DFT results

reaction Ru(acac)3* → Ru(CH3C(O)CC(CH3)O)(acac)2* + H* on Al-terminated RuAl(100) precovered with 1.9 CH3CH(CH2)CH3 per nm², 1.61 nm² cell, acac: acetylacetonate / harmonic transition-state theory on optB88-vdW//rev-vdW-DF2 (remark: the same calculation in rev-vdW-DF2 missed its lab check on clean surfaces' barriers; may be too fast, as any rise to the separated fragments isn't counted) / log10 of the forward rate constant in s⁻¹ (200 °C) -9.6 / log10 of the forward rate constant in s⁻¹ (300 °C) -5.6 / log10 of the forward rate constant in s⁻¹ (400 °C) -2.7
4H-silicon carbide (P6<sub>3</sub>mc), Mg–C defect pair (Mg<sub>Si</sub>–C<sub>i</sub>), k configuration on the Si sublattice, M(q = -1) = 1 μ_B, M(q = -2) = 0 μ_B / HSE06 / mass-weighted displacement ΔQ between the charge states (-1/-2) 0.87 amu^½ Å / largest displacement of an atom between the charge states (-1/-2) 0.08 Å
O abstraction from N<sub>2</sub>O* forming N<sub>2</sub>* and O* on Mo(110) functionalized with 2.3 acac per nm², 1.75 nm² cell, acac: acetylacetonate / rev-vdW-DF2 (remark: this method missed its lab check on clean surfaces' barriers; the layer rearranges into a higher form than its reference, and a lower one may exist; an adsorbed state may be short-lived; it may split as it lands; the layer has a lower arrangement that the search missed) / activation barrier from the adsorbed reactant 0.03 eV
gaseous Co(MeCp)(chd), name: (1,3-cyclohexadiene)(methylcyclopentadienyl)cobalt / B2GP-PLYP-D3(BJ)//ωB97X-D3(BJ) (remark: not checked against measurements; the double hybrid and the other functionals disagree; spin-contaminated) / vertical ionization energy 7.95 eV / adiabatic ionization energy 6.92 eV / adiabatic electron affinity -1.08 eV / anion vertical detachment energy -0.39 eV
hydroxylated rutile SnO2(110), with 4.7 terminal OH and 4.7 bridging OH per nm², ordered monolayer of the aminosilane C10H17NSi (O-H* + R-SiMe2(NMe2) → O-SiMe2R* + HNMe2, R = phenyl), molecules packed at 2.33 per nm², 1 to a cell / rev-vdW-DF2 (remark: this kind of calculation missed its lab check; sensitive to the slab's thickness) / monolayer thickness (from the uncoated surface's top atom to the molecules', not counting H) 4.8 Å
LiNbO3-type lithium tantalate, Co dopant on a Ta site, atoms exchanged with reservoirs of the pure elements / r2SCAN with HSE06 band edges (remark: not checked against measurements) / formation energy with Fermi level in mid gap 8.33 eV / most stable charge with Fermi level in mid gap -2 e
YCoSi<sub>2</sub> (Cmcm), (110)-oriented single crystal, current in the (110) plane at 90° to [001], completely diffuse boundary scattering at the surfaces / r2SCAN + a Boltzmann size-effect model (remark: not checked against measurements; its bulk resistivity comes from a calculation that missed its lab check) / thin-film resistivity at 295 K (5 nm thick) 109 μΩ cm / thin-film resistivity at 295 K (10 nm thick) 89.7 μΩ cm / thin-film resistivity at 295 K (20 nm thick) 79.9 μΩ cm
amorphous In-Ga-Zn oxide (In:Ga:Zn = 1:4:1), O atom (bonded to 2 Ga; 2.85 Å from the defect) at an O vacancy holding one H (charge -1; as H on metal; the missing O was bonded to 3 Ga; nearest metals Ga at 1.7 Å, Ga at 1.7 Å, Ga at 1.7 Å, Ga at 3.5 Å and Ga at 3.7 Å) / r²SCAN (remark: such values missed their lab check; a learned potential made the glass; metals trap two of the electrons, and in HSE06 such forms are almost never as stable as charge +1) / quadrupole coupling C_Q of ¹⁷O -5.91 MHz / field-gradient asymmetry η 0.38
CoCp2 adsorbed on W(110), with half a layer of O in threefold hollows (2×1), molecular adsorption, coverage 0.88 nm⁻² / vdW-DF2 (remark: not checked against measurements) / adsorption energy (negative if bound) -1.06 eV
amorphous oxide with a metal composition of In:Ga:Zn = 2:3:1, O atom (bonded to 1 In, 1 Ga and 1 Zn; 3.51 Å from the defect) at interstitial H (charge +1; as a hydroxyl; nearest metals Ga at 2.4 Å, Ga at 2.6 Å, In at 2.7 Å, Ga at 2.8 Å and Ga at 3.0 Å) / HSE06 on r2SCAN geometries (remark: such values missed their lab check; a learned potential made the glass) / quadrupole coupling C_Q of ¹⁷O 5.70 MHz
bare InP (110) substrate, Ti atom (in Cl3Ti; bonded to 3 Cl, and to P of the surface) of the adsorbed product of the step TiCl4 → TiCl3* + Cl*, at a coverage of 0.68/nm² / r2SCAN ΔSCF on r2SCAN+rVV10 geometries (remark: not checked against measurements; the product may have lower forms; less sure for a transition metal in a compound) / initial-state part of the Ti 2p3/2 shift (relative to Ti bonded to 4 Cl in gaseous TiCl4) -0.48 eV
In–P bond scission in In(OH)<sub>2</sub>(H<sub>2</sub>O)-PH<sub>2</sub>, a molecular model of InP, via acidic hydrolysis with H<sub>3</sub>O⁺ in water, hydrolysis in 1 M etchant with 6 extra explicit solvent waters / LC-ωPBE-D3(BJ)/SMD//B3LYP-D4 (remark: this method missed its lab check; includes the metal's uptake of water; the metal may hold too few waters) / Gibbs energy of the reactant complex relative to the separated reactants (25 °C) -40.2 kJ/mol / Gibbs energy of the first transition state relative to the separated reactants (H transfer, 25 °C) 24.9 kJ/mol / Gibbs energy of the intermediate relative to the separated reactants (with the bond whole and no new group other than water on the metal, 25 °C) -31.4 kJ/mol / Gibbs energy of the product complex relative to the separated reactants (25 °C) -31.8 kJ/mol